## GeSi5N8 [I-4], neutral N vacancy (next to 1 Ge and 2 Si), 28-atom cell
HSE06@PBE results
calculated maximum bandgap in the neighbourhood of the Fermi energy: 1.709 eV
calculated gap between the highest occupied and lowest unoccupied levels: 1.021 eV
total spin magnetic moment of the cell: 1 μ_B
largest single-site spin moment (m_max): 0.168 μ_B

## ilmenite-type ZnSiO3 [R-3], neutral Si-on-Zn antisite, 40-atom cell
PBE results
mean outward NN displacement Δr around the defect: -0.075 Å
largest displacement of a host atom: 0.211 Å

## TiO2-II [Pbcn], (010) surface, 11.0 Å film
PBE results
ionization potential (IP): 7.06 eV
measured: TiO2 (phase not stated): ionisation energy = 7.3 eV

## (11-20)-oriented InAl2NP2 surface [P3m1], 3.7 Å thick film
MACE-MPA-0+D3(BJ) (machine-learned potential) results
surface energy per unit area: 0.57 J m⁻²

## (1 1 0)-oriented Li2PdIn surface [F-43m], 4.5 Å thick film
PW91 results
work function φ: 3.66 eV

## copper gallium disulfide [P3m1]
PBEsol results
heat of formation: -0.52 eV atom⁻¹

## Ga4P3N [P-43m]
PBE results
a-axis lattice constant: 5.270 Å

## ordered Sn0.5Ge0.5Sb2Te4 [P2/m], sheet, layer count 2
rev-vdW-DF2 results
mean nearest-neighbour distance: 3.022 Å
separation of the outermost nuclei along the surface normal: 24.85 Å
average interlayer distance d: 13.83 Å

## PtNiGeSi [Pmm2]
PET-OMat-S (machine-learned potential) results
mean atomic volume: 14.2 Å^3/atom

## AlAs [Pa-3], neutral As vacancy, 32-atom cell
PBEsol results
remark: doubtful
total spin magnetic moment of the cell: 1 μ_B

## lithium niobite [Cmcm], -1% biaxial strain in the (11-20) plane
PW91 results
calculated maximum bandgap in the neighbourhood of the Fermi energy: 2.052 eV
calculated gap between the highest occupied and lowest unoccupied levels: 1.587 eV

## (0 1 0)-oriented ordered Ga0.2Al0.8As surface [Imm2], 10.1 Å thick film
rSCAN results
ionization potential (IP): 5.53 eV

## Pb4SnSe4Te [Cm], neutral vacancy on the Pb sublattice (site 1 of 4), 30-atom supercell, elemental reference states
PET-MAD-S 1.6 (machine-learned potential) results
formation enthalpy: 1.12 eV

## PdSn4 [Ccce], (001) surface, 12.8 Å film
PBEsol results
work function φ: 4.30 eV

## (1 0 0)-oriented Ni3Sn surface [Pmmn], 6.3 Å thick film
PBE results
remark: doubtful
electronic density of states near the Fermi level (within about 0.2 eV): 1.179 states/eV per atom

## ScAl2Ru3 [P-3m1]
LAK results
remark: doubtful: it includes the strain energy of another functional's geometry
ΔH_mix relative to ScRu (Pm-3m) and AlRu (Pm-3m): 10.00 meV/atom